Ca₂RuIrGe₂ (Ibam) | r2SCAN | unscreened intraband plasma energy: 2.62 eV | lowest bare plasma energy over all polarisations: 1.71 eV | position of the lowest plasmon resonance: 14.61 eV | solar absorptivity of the opaque material: 53 % | VLT (10 nm film): 32 % | width of the hyperbolic frequency range: 0.00 eV
Ir3Cu2 (R-3m) | r2SCAN | modulus of rigidity: 130 GPa | E: 337 GPa | Poisson's ratio σ: 0.30 | calculated density: 17.5 g/cm³ | bulk modulus B: 276 GPa | elastic anisotropy (universal index): 0.79
C18H18Cu3N18Na2O6 (P-1) | r2SCAN+rVV10 | 3d-projected electron count per Cu site in the occupied bands: 9.3 | centroid of the occupied Cu 3d PDOS (E_VBM = 0): -2.56 eV | 2p-projected electron count per C site in the occupied bands: 2.7 | centroid of the occupied C 2p PDOS (E_VBM = 0): -5.55 eV | 2p-projected electron count per O site in the occupied bands: 4.6 | centroid of the occupied O 2p PDOS (E_VBM = 0): -5.13 eV
Li₃CoCr₃O₈ (R3̄m) | r2SCAN+U | electron DOS mass mde: 2.1 m₀ | effective density of states at the conduction band edge at 300 K: 7.6e+19 per cm³ | energy separation to the next conduction band of the same spin: 0.16 eV | effective mass (holes): 3.8 m₀ | hole density-of-states effective mass: 4.6 m₀ | effective density of states at the valence band edge at 300 K: 2.5e+20 per cm³
LiMnUSe4 (Imma) | r2SCAN+rVV10 | Fermi-level density of states g(EF) in the presence of SOC: 0.51 per eV per atom
Cs2SrCu2Cl6 (C2/m) | r2SCAN+rVV10 shifted to the HSE06 gap | n∞: 1.70 | optical permittivity ε_opt: 2.89 | real part of the complex refractive index at 589 nm: 1.73 | Δn(λ → ∞): 0.025 | birefringence at 589 nm: 0.025 | Abbe number (νd): 36
La₄Zn₃O₉ (Pnma) | HSE06 | calculated band gap: 3.43 eV
ordered Ta₀.₅Nb₂.₅C₂ (C2/m) | r2SCAN | modulus of rigidity: 140 GPa | E: 353 GPa | Poisson's ratio σ: 0.27 | calculated density: 8.83 g/cm³ | bulk modulus B: 251 GPa | elastic anisotropy (universal index): 0.21